Simulation summary

With HSEsol, we obtain for GaCuNi$_{2}$ (P4/mmm) (+6.75% shear strain between [110] and [001]) (remark: doubtful) a Fermi-surface average of v$_{F}$ of 5.818 10⁵ m/s.
With HSEsol, we obtain for BaPtCuZn (R3m) (remark: doubtful) a Fermi-surface average of v$_{F}$ of 5.681 10⁵ m/s.
With optB88-vdW, we obtain for RuIrW$_{2}$ (Cmmm) (remark: doubtful) a Fermi-surface average of v$_{F}$ of 5.512 10⁵ m/s.
Calculations on Y2InC (R-3m) with SG4 yield a Fermi-surface average of v$_{F}$ of 3.013 10⁵ m/s.
With HSE06, we obtain for Mg3Ca (Pm-3m) (on the lattice of Mg3Y) (remark: doubtful) a Fermi-surface average of v$_{F}$ of 9.192 10⁵ m/s.
Calculations on InPt$_{2}$Mg (P4/mmm) with r2SCAN (remark: doubtful) yield a Fermi-surface average of v$_{F}$ of 10.13 10⁵ m/s.
With r2SCAN, we obtain for KAs (Cmcm) (remark: doubtful) a Fermi-surface average of v$_{F}$ of 5.052 10⁵ m/s.
With SG4, we obtain for TaPt (Pmma) a Fermi-surface average of v$_{F}$ of 3.920 10⁵ m/s.
Calculations on ZnNiPtTi (I-4m2) (-0.75% uniaxial strain along [100]) with vdW-DF-cx yield a Fermi-surface average of v$_{F}$ of 1.717 10⁵ m/s, a total energy per atom referenced to zero strain of 0.145 meV/atom and a uniaxial stress (+ tensile, − compressive) of -0.490 GPa.
Calculations on Ir$_{2}$YCa (P4/mmm) with SG4 (remark: doubtful) yield a Fermi-surface average of v$_{F}$ of 6.750 10⁵ m/s.
Calculations on NiAs-type scandium monotelluride (P6$_{3}$/mmc) (-1% biaxial strain in the (11-20) plane) with r2SCAN (remark: doubtful) yield a Fermi-surface average of v$_{F}$ of 2.970 10⁵ m/s.
Calculations on PdAg (Pm-3m) with LDA yield a Fermi-surface average of v$_{F}$ of 4.058 10⁵ m/s.
Calculations on CdPt$_{3}$ (Pm-3m) with HISS (remark: doubtful) yield a Fermi-surface average of v$_{F}$ of 5.285 10⁵ m/s.
Calculations on BaIrNiCu (R3m) (-0.8% biaxial strain in the (0001) plane) with PBEsol (remark: doubtful) yield a Fermi-surface average of v$_{F}$ of 2.546 10⁵ m/s.
Calculations on GaZn$_{2}$ (P-3m1) with rSCAN yield a Fermi-surface average of v$_{F}$ of 12.74 10⁵ m/s.
With AM05, we obtain for CuNiRuNb (Pmmm) a Fermi-surface average of v$_{F}$ of 3.789 10⁵ m/s.